DFT results

Task: estimate the HSE12 result for a (010)-oriented Ca2GaGeAs surface (P21/m) (8.3 Å slab).
Answer: calculated lowest direct band-gap energy E_dir 0.474 eV